DFT results

- copper aluminium disulphide (Pna21, No. 33): DFT (r2SCAN) electronic permittivity by r2SCAN 5.97
- ordered Hg0.5Cd0.5As2 (Pc, No. 7): hybrid DFT (HSE06) computed least direct gap 1.27 eV
- Al3Zn2MgSb3Te3 (P21, No. 4): r²SCANh computed band gap 2.40 eV
- WCa3N3(010) surface (Cmcm, No. 63): DFT (r2SCAN) work function 1.95 eV
- CuAu-type In0.5Ga0.5As, temperature: 300: r²SCAN+rVV10 lattice thermal conductivity in its best direction at 300 K by the Boltzmann equation in r2SCAN 21.43 W/(m K), mean lattice thermal conductivity with one isotope of each element at 300 K by the Boltzmann equation in r2SCAN 20.61 W/(m K), share of the heat-carrying phonons' scattering that is by four-phonon collisions at 300 K by the Boltzmann equation in r2SCAN 12.6 %, free path beyond which half of the heat is carried at 300 K by the Boltzmann equation in r2SCAN 218.7 nm, lattice thermal conductivity along a at 300 K by the Boltzmann equation in r2SCAN 21.43 W/(m K), lattice thermal conductivity along b at 300 K by the Boltzmann equation in r2SCAN 21.43 W/(m K) [expt.: In0.5Ga0.5As (alloy, F-43m): thermal conductivity = 0.05 W/(cm K) (polycrystal, lattice part, minimum of the alloy series)]
- 1T-platinum disulphide: TASK computed excess of the least direct gap over the band gap in TASK 0.24 eV
- WMo3Se2S6 (P3m1), (0001) surface: r²SCAN+rVV10 surface energy 0.19 J/m²
- LiBiS2 (R-3m): G0W0 with the Wannier-Mott model (from r²SCAN) energy of the lowest direct exciton by G0W0 and the Bethe-Salpeter equation 2.14 eV
- diarsenic triselenide (C2/m, No. 12), carriers: electrons: hybrid DFT (HSE06) least vertical distance from the electrons' band to the next, near its edge, in HSE06, up to 5 eV 0.17 eV, limited density-of-states mass of the electrons in HSE06 0.42 mₑ
- Nb4EuSr2O8Te (P21/m, No. 11): hybrid DFT (HSE06) computed band gap 1.67 eV
- AuPdAgSiSe4 (Iba2, No. 45): rev-vdW-DF2 volume 24.0 Å³ per atom
- Cr2CuTe4 (Fd-3m, No. 227): phonons alone in PBEsol, with the spins held in order, at 300 K phonon-limited resistivity at 300 K 59.03 μΩ cm, phonon-limited mean free path of electrons at 300 K 15.8 nm